{"formula": "monoclinic HfO2(-111) hydroxylated to 2.3 bridged and 2.3 terminal OH groups/nm²", "case": "Cl atom (in Cl5W; bonded to W, and to Hf of the surface) of reacted WCl6 (split into Cl5W (on Hf and O) and Cl (on Hf)), areal coverage of 0.76 per square nanometer", "xc": "PBEsol ΔSCF on r2SCAN+rVV10 geometries", "remark": "its lab check passed, but had no case like this; other products may be lower", "Cl 2p3/2 BE (vs. E_vac of the adsorbate-free surface, one-point calibration to experiment) [eV]": 204.04}
{"formula": "H-capped Ge(100)-(2×1) dimer surface, one H per dimer atom, after F substitution of 0.8 H per square nanometre", "case": "reaction H(surface) + 1/2 F2(g) → F(surface) + 1/2 H2(g), periodic surface cell, 1.28 nm² in area", "xc": "RPBE//r2SCAN+rVV10", "remark": "r2SCAN+rVV10 missed its lab check on metals", "mean reaction energy between zero coverage and this coverage [eV]": -2.97}
{"formula": "bare Si(100), with buckled dimers (p(2×2))", "case": "one impact of a neutral 25 eV F atom, incident along the normal, aimed at a point 0.1 Å from the highest Si atom, on a line that passes 0.10 Å from Si at the top and 1.82 Å from Si 1.4 Å below the top, slab at 0 K, depths below the host's highest atom, negative above it", "xc": "r2SCAN molecular dynamics", "remark": "the pseudopotentials make the closest collision's repulsion too low; one trajectory, not a mean", "projectile–nearest-atom separation at 0.6 fs [Å]": 3.32, "projectile–nearest-atom separation at 4.4 fs [Å]": 2.69, "projectile–nearest-atom separation at 8.2 fs [Å]": 2.05, "projectile–nearest-atom separation at 11.8 fs [Å]": 1.41, "projectile–nearest-atom separation at 15.6 fs [Å]": 1.03, "projectile–nearest-atom separation at 21.2 fs [Å]": 1.87}
{"formula": "MgZn3Se4", "sg": "P-43m", "case": "interstitial Ta, an ordered alloy", "xc": "r2SCAN with HSE06 band edges", "remark": "a lower state may be missing; such peaks were too low in GaN", "vertical emission energy for radiative hole capture by the +1 state [eV]": 1.29}
{"formula": "non-crystalline In–Ga–Zn oxide with [In]:[Ga]:[Zn] = 3:1:2", "case": "O atom (bonded to 3 In and 1 Zn; 3.95 Å from the defect) at interstitial H (charge -1; as a hydroxyl; nearest metals Ga at 2.3 Å, In at 2.6 Å, In at 2.8 Å, In at 2.8 Å and Ga at 3.0 Å)", "xc": "HSE06 on r2SCAN geometries", "remark": "such values missed their lab check; a learned potential made the glass; it may ionize in a larger cell; metals trap two of the electrons, and in HSE06 such forms are almost never as stable as charge +1", "¹⁷O C_Q [MHz]": -3.53}
{"formula": "reaction Al(N(CH3)2)(CH3)2* → Al(N(CH3)2)(CH3)* + CH3* on Al-terminated D023-ZrAl3(110)", "xc": "r2SCAN+rVV10//rev-vdW-DF2", "remark": "this method puts whole depositions too far uphill", "reaction energy relative to isolated adsorbed species, without coadsorbate interactions [eV]": 0.02}
{"formula": "gas-phase reaction Ru(cyclo[CHCHCHCHN])(EtCp) + Si(NH2)4 → Ru(cyclo[CHCHCHCHN])(NH2) + Si(NH2)3(cyclo[C(CH2CH3)CHCHCHCH])", "case": "second reactant: a molecular model of an amino group; surface modeled: silicon nitride", "xc": "r2SCAN-D4//ωB97X-D3(BJ)", "remark": "not checked against measurements", "enthalpy change of the reaction at 298 K [kJ mol⁻¹]": 347.9}
{"formula": "non-crystalline In–Ga–Zn oxide with [In]:[Ga]:[Zn] = 4:1:1", "case": "In atom (bonded to 6 O at 2.09 to 2.27 Å), defect-free, melt-quenched sample 6", "xc": "r2SCAN meta-GGA", "remark": "such values missed their lab check, which had only other elements; a learned potential made the glass", "¹¹⁵In nuclear quadrupole coupling constant (C_Q) [MHz]": 153, "EFG tensor asymmetry": 0.56}
{"formula": "substrate-free Hf0.5Zr0.5O2 film 5 cation layers thick, cut parallel to the (211) plane of the antipolar Pbca crystal", "case": "indices on the 10.0×5.2×5.1 Å cell, Hf/Zr in alternate planes, in-plane lattice optimized, area normalization to the as-cut cell, no passivation", "xc": "r2SCAN+rVV10", "remark": "this method missed its lab check", "expansion (+) or contraction (−) of the 1–2 cation layer spacing relative to bulk (numbering starts at the face with the higher vacuum level) [%]": 1.5, "expansion (+) or contraction (−) of the 2–3 cation layer spacing relative to bulk (numbering starts at the face with the higher vacuum level) [%]": 1.2, "expansion (+) or contraction (−) of the 3–4 cation layer spacing relative to bulk (numbering starts at the face with the higher vacuum level) [%]": 1.2, "expansion (+) or contraction (−) of the 4–5 cation layer spacing relative to bulk (numbering starts at the face with the higher vacuum level) [%]": 1.5}
{"formula": "bixbyite In2O3", "sg": "Ia-3", "case": "Ag on In's site, on the In site with 6 O neighbours at a mean 2.19 Å, net spin 0 μB at charge 0 and 1 μB at charge -1", "xc": "r2SCAN + one-dimensional multiphonon theory with HSE06 coupling", "remark": "the host also self-traps holes; other routes probably dominate; such values missed their lab check badly, and real capture can be far faster", "direct nonradiative multiphonon hole capture cross section at T = 300 K, initial charge state -1 [cm²]": 6e-16}
{"formula": "pre-abstraction complex for In(CH3)3 + NH2 → In(CH2)(CH3)2 + NH3 (gas phase)", "case": "S = 1/2", "xc": "PW6B95-D3(BJ)//ωB97X-D3(BJ)", "remark": "not checked against measurements", "ΔH_298 with respect to the isolated reactants [kJ mol⁻¹]": -69.9}
{"formula": "quartz (SiO2)", "sg": "P3_221", "case": "germanium substituting for silicon next to boron substituting for silicon (GeSi–BSi), M_tot = 1 μ_B at q = 0, M_tot = 0 μ_B at q = -1", "xc": "HSE06 hybrid DFT", "remark": "such energies were too low in their lab check", "vertical emission energy for radiative electron capture at charge state 0 [eV]": 3.57, "vertical photoionization energy for electron emission from charge state -1 [eV]": 6.96, "photon energy of vertical emission on hole capture at charge -1, if radiative [eV]": 0.86, "vertical photoionization energy for hole emission from charge state 0 [eV]": 4.25}
{"formula": "substitutional C on an O site with added H near the amorphous Al2O3/amorphous InGa3Zn2O8 interface", "case": "distance from interface 1 into the amorphous InGa3Zn2O8: 5.9 Å", "xc": "HSE06 hybrid DFT", "remark": "one site in one model; the passivant doesn't stay bonded at the defect", "integrated spin density in charge state +4 [μB]": 1, "highest Hirshfeld atomic spin density, on C, q = +4 [μB]": 0.52}
{"formula": "reaction Mo(CH2CHCH2)Cp(CO)2* + O* → Mo(cyclo[CCHCHCHCH])(CH2CHCH2)(CO)2* + OH* on Mo(111)", "xc": "r2SCAN+rVV10//rev-vdW-DF2", "remark": "this method puts whole depositions too far uphill", "reaction energy relative to isolated adsorbed species, without coadsorbate interactions [eV]": 0.50}
{"formula": "HBr-adsorbed rutile GeO2(110) (surface density 2.8 HBr nm⁻², no preadsorbed species)", "case": "periodic surface cell, 1.07 nm² in area", "xc": "HSE06//r2SCAN+rVV10", "remark": "sensitive to the slab's thickness", "vacuum potential energy step change from the unmodified surface, relative to the deep-slab potential [eV]": -0.31}
{"formula": "Ru(0001), with a full layer of H in fcc hollows", "case": "recoil ejection of Ru from the surface, kick along the outward normal to Ru, 9 Ru-Ru and 3 Ru-H bonds to the surface, 1.04 Å below the highest atom, 1.01 nm² cell at 0 K", "xc": "r2SCAN molecular dynamics", "remark": "not checked against measurements", "outward kinetic energy of the emitted ruthenium atom far from the surface, estimated for a recoil of 8.639 eV [eV]": 0.26, "outward kinetic energy of the emitted ruthenium atom far from the surface, estimated for a recoil of 11.83 eV [eV]": 3.49}
{"formula": "sapphire (Al2O3)", "case": "beryllium substituting for aluminum (BeAl), charge +2, spin 3/2, about C3 symmetry, nucleus: Al with 6 O at 1.85 to 1.97 Å, 3.41 Å from the atom with the most spin, mean of 3 alike", "xc": "HSE06 hybrid DFT", "remark": "the isotropic part lacks core polarization", "smallest-magnitude principal component of A(²⁷Al) [MHz]": -1.22, "²⁷Al principal hyperfine constant Aii (middle in magnitude) [MHz]": -1.77, "²⁷Al principal hyperfine constant Aii (largest in magnitude) [MHz]": -1.91}
{"formula": "IrSi", "sg": "Pnma", "case": "free-standing 1.26 nm thick (001) film, 16 atomic layers, both faces Si-terminated and cut 0.89 Å above the next Ir layer, 300 K, current along [010]", "xc": "PBEsol + non-self-consistent spin-orbit coupling on rescaled r2SCAN geometries", "remark": "not checked against measurements", "ballistic conductance divided by width (Gb/W) [G₀/nm]": 10.8, "area-normalized ballistic conductance [×10¹⁵ S/m²]": 0.667, "conductance per unit cross section relative to bulk in the ballistic limit": 0.981, "fraction of bulk conductivity at the same constant scattering time": 0.770}
{"formula": "Cu2O", "sg": "Pn-3m", "case": "zinc substituting for copper next to zinc substituting for copper (ZnCu–ZnCu), energetically preferred configuration in each charge state", "xc": "DD-r2SCAN", "remark": "the pair may not be bound; not checked against measurements", "(+2/+1) CTL above the VBM [eV]": 0.57, "pressure coefficient of the (+2/+1) transition level relative to the valence band maximum [meV/GPa]": 9, "pressure coefficient of EC − ε(+2/+1) [meV/GPa]": 12}
{"formula": "AlSc", "sg": "Pm-3m", "case": "free-standing wire, 1.01 nm across and running along [110],, 20-atom Al10Sc10 repeat unit, axial transport at 300 K", "xc": "r2SCAN meta-GGA", "remark": "not checked against measurements; magnetic here, unlike the bulk, perhaps spuriously; gapped, so only thermal carriers conduct and the value is very unsure", "ballistic conductance Gb [G₀]": 0.254, "area-normalized ballistic conductance [×10¹⁵ S/m²]": 0.0245, "conductance per unit cross section relative to bulk in the ballistic limit": 0.0633, "fraction of bulk conductivity at the same constant scattering time": 0.0171}
{"formula": "amorphous gallium-zinc oxide (5:1 Ga:Zn)", "case": "O atom (bonded to 3 Ga at 1.82 to 1.93 Å), defect-free, melt-quenched sample 8", "xc": "HSE06 on r2SCAN geometries", "remark": "such values missed their lab check; a learned potential made the glass", "¹⁷O C_Q [MHz]": 5.75}
{"formula": "non-crystalline In–Ga–Zn oxide with [In]:[Ga]:[Zn] = 10:1:1", "case": "H atom (neighbours In at 1.76 Å (which has 4 O), In at 2.23 Å (5 O); nearest O at 2.58 and 2.93 Å) at an O vacancy holding one H (charge +1; as H on metal; the missing O was bonded to 2 In and 1 Ga; nearest metals In at 1.8 Å, In at 2.2 Å, Ga at 2.8 Å, In at 3.2 Å and In at 3.6 Å)", "xc": "LAK on r2SCAN geometries", "remark": "such values missed their lab check, which had only other elements; a learned potential made the glass", "C_Q(²H) [MHz]": 0.059, "EFG tensor asymmetry": 0.18}
{"formula": "Al5W", "sg": "P6322", "case": "interstitial N next to a vacancy of Al, vacancy on the 2b Al site, in a hole beside the vacant site", "xc": "RPBE + defect scattering theory", "remark": "not checked against measurements; only the initial slope, as a whole at.% may add far less; probably only metastable against splitting into two defects", "direction-averaged residual resistivity per atomic percent in the dilute limit [μΩ cm per at.%]": 42.0}
{"formula": "rhombohedral AlLaO3", "case": "interstitial hydrogen next to strontium substituting for lanthanum (H_i–Sr_La), energetically preferred configuration in each charge state", "xc": "HSE06 hybrid DFT", "remark": "rough, as the host's stress is far from linear; the supercell may bias an open shell's anisotropy; depends on the cell's size; not checked against measurements", "hydrostatic strain-induced shift in formation energy for charge state q = +1 at ΔV/V = -1.5%, with EF at the valence band maximum [meV]": 81, "hydrostatic strain-induced shift in formation energy for charge state q = +1 at ΔV/V = +1.5%, with EF at the valence band maximum [meV]": -85, "change in defect formation energy at +2% biaxial strain in the (001) plane for charge state +1, with the Fermi level at the VBM [meV]": -175}
{"formula": "non-crystalline In–Ga–Zn oxide with [In]:[Ga]:[Zn] = 1:2:1", "case": "O atom (bonded to 2 In, 1 Ga and 1 Zn; 3.41 Å from the defect) at interstitial H (charge -1; as a hydroxyl; nearest metals Zn at 2.2 Å, Ga at 2.2 Å, In at 2.7 Å, Zn at 2.8 Å and Ga at 3.1 Å)", "xc": "r2SCAN meta-GGA", "remark": "such values missed their lab check; a learned potential made the glass; metals trap two of the electrons, and in HSE06 such forms are almost never as stable as charge +1", "¹⁷O C_Q [MHz]": -0.76, "EFG tensor asymmetry": 0.72}
{"formula": "a shorted capacitor of tetragonal (P4mm) KNbO3 (001) between SrO-ended SrNbO3(001) electrodes", "case": "17 cation planes thick, ending in NbO2, cubic perovskite SrNbO3 strained to fit the film, started as one domain, polarity named as it started, at the interface that the polarization points away from", "xc": "r2SCAN+rVV10", "remark": "not checked against measurements; the film split into two opposed domains, so its polarization and field are only means", "areal density of contacts between niobium in the film and oxygen in the electrode [per nm²]": 6.3, "shortest Nb(film)–O(electrode) distance [Å]": 2.17, "mean separation of film Nb and electrode O atoms in contact across the interface [Å]": 2.17, "areal density of contacts between oxygen in the film and strontium in the electrode [per nm²]": 25.4, "shortest O(film)–Sr(electrode) distance [Å]": 2.64, "mean separation of film O and electrode Sr atoms in contact across the interface [Å]": 2.64}
{"formula": "cyclo[CH(SiH)CHCHCHCH] adsorbed on Si/Ti-terminated C54-TiSi2(131) (axes a < b < c)", "xc": "rev-vdW-DF2", "remark": "some starts fell apart, so it may be short-lived", "net Bader charge of the adsorbate [e]": -0.41, "change in work function due to adsorption of one adsorbate per 1.11 nm² [eV]": -0.29, "highest harmonic wavenumber of the adsorbate [1/cm]": 3137}
{"formula": "Dy2O3", "sg": "Ia-3", "case": "Sc on Dy's site, on the 8a site with 6 O neighbours at a mean 2.28 Å, with the pure elements as reservoirs", "xc": "rev-vdW-DF2 with HSE06 band edges", "remark": "the guest's 4f shell is frozen; not checked against measurements", "formation energy ΔEf with the Fermi level at the center of the bandgap [eV]": 0.03, "stable charge state q at midgap EF [e]": 0.00}
{"formula": "NaCl-type GaN with 8.33% Be and 8.33% Si substitution on the cation sublattice", "case": "fully relaxed, single Ga40Be4Si4N48 SQS", "xc": "r2SCAN+rVV10", "ECN of Ga": 5.8, "mean bond length around Ga [Å]": 2.089, "ECN of Si": 5.9, "mean bond length around Si [Å]": 1.937, "ECN of Be": 3.0, "mean bond length around Be [Å]": 1.724}
{"formula": "beta-Si3N4(0001) covered with 6.0 NH2 and 6.0 NH per square nanometre, then with 0.7 HCl per square nanometre added", "case": "recoil ejection of Si(NH3) from the surface, outward normal recoil of the entire Si(NH3) group, E = 33.18 eV (3 Si-N bonds to the substrate, Si depth 2.70 Å from the topmost atom), 1.50 nm² lateral cell, 0 K, 1 trajectory, ejected fragment = kicked atoms + ligands carried along − any that split off", "xc": "r2SCAN molecular dynamics", "sum of the atomic-sphere magnetic moments of the departing fragment at 38.03 fs [μB]": 0.18, "sum of the atomic-sphere magnetic moments of the departing fragment at 45.33 fs [μB]": 0.30, "sum of the atomic-sphere magnetic moments of the departing fragment at 69.95 fs [μB]": 0.50, "sum of the atomic-sphere magnetic moments of the departing fragment at 84.3 fs [μB]": 0.52, "sum of the atomic-sphere magnetic moments of the departing fragment at 97.09 fs [μB]": 0.53}
{"formula": "amorphous SiOₓ (x = 1.5) containing one interstitial Co atom", "case": "defect charge +1, EF at mid-gap, mean over cells (lowest-energy site in each)", "xc": "DD-PBE0 on r2SCAN geometries", "remark": "not checked against measurements; the glass is a bond-switching model; this method may prefer other sites", "insertion energy relative to an isolated Co atom [eV]": 0.01}
{"formula": "hydroxylated hexagonal La2O3(0001), with 10.0 OH per nm²", "case": "reaction O-H* + Si2Cl6 → O-Si(SiCl3)Cl2* + HCl (first ligand exchange; SiCl3 = trichlorosilyl), 1.20 nm² cell", "xc": "r2SCAN+rVV10", "remark": "the saddle covers only part of the step; the saddle may be that of another motion", "ZPE correction to the activation barrier, measured from an intermediate [eV]": -0.01, "zero-point correction to ETS, with the separated reactants as the zero of energy [eV]": 0.06}